First-principles data

compound & space group & system & theory & remark & result \\
\hline
Pt4SiGe & Imma & - & DFT (PBEsol) & - & lowest zone-center optical phonon frequency (negative if imaginary) -52.39 cm⁻¹ \\
tetragonal MgInZr$_{8}$Au$_{2}$ & I4/mmm & - & DFT (PBEsol) & - & lowest zone-center optical phonon frequency (negative if imaginary) 39.37 cm⁻¹ \\
cubic Mg$_{3}$Cd & Pm-3m & - & r2SCAN+rVV10+SOC & - & N(E) within ~0.2 eV of E$_{F}$ 0.380 states/eV per atom \\
cubic PdNiSb & F-43m & - & HSE06 hybrid DFT & - & N(E) within ~0.2 eV of E$_{F}$ 0.456 states/eV per atom; ⟨v$_{F}$⟩ 9.502 10⁵ m/s \\
cubic BaFeO3 & Pm-3m & at 6 GPa & PBEsol+U & without LO-TO splitting & ω$_{max}$(Γ) 491 cm⁻¹ \\
tetragonal ZrSe & P4/nmm & - & DFT-LDA & - & calculated energy band gap 0.0 eV \\
monoclinic Ba$_{2}$CaSnS$_{4}$ & P2/m & - & DFT (PBEsol) & - & mean clamped-ion dielectric constant 6.760; long-wavelength index of refraction (isotropic average) 2.600 \\
triclinic AuInTe$_{2}$ & P1 & - & DSH & - & calculated energy band gap 1.7 eV \\
monoclinic Bi$_{3}$SbS$_{4}$F$_{4}$ & Pm & - & r2SCAN+D3(BJ) & doubtful: the cell and its end members may not have kept one structure & energy of mixing ΔE$_{mix}$ (reference states: BiSF and SbSF, both in space group Pnma) 1.157 meV/atom \\
trigonal PtAu$_{2}$ & P-3m1 & - & HSE06 hybrid DFT & - & mean atomic volume 17 Å^3/atom \\
rhombohedral B$_{2}$NP & R3m & +1.5% biaxial strain in the (10-10) plane & r2SCAN meta-GGA & without LO-TO splitting & ω$_{max}$(Γ) 952 cm⁻¹ \\
monoclinic Cu$_{2}$SiTe$_{3}$ & Cm & - & BEEF-vdW & - & calculated energy band gap 0.0 eV \\
trigonal MgAl$_{2}$SnO$_{6}$ & P-3m1 & - & DD-RSH-CAM+SOC & - & calculated lowest direct bandgap 3.221 eV \\
tetragonal TaNb$_{5}$Fe$_{2}$ & I4/mmm & - & DFT (PBEsol) & - & total magnetic moment per atom 0.1 Bohr magnetons per atom \\
tetragonal V$_{2}$WIn & P4/mmm & - & HISS & doubtful: a missing or small moment may come from starting with too little spin, or none & lowest zone-center optical phonon frequency (negative if imaginary) 116.6 cm⁻¹ \\
gamma''-NbNi3 & I4/mmm & - & DFT (PBEsol) & - & (ρλ)_ab 11.59 10⁻¹⁶ Ω m²; product of resistivity and electron mean free path along the c direction 18.38 10⁻¹⁶ Ω m² \\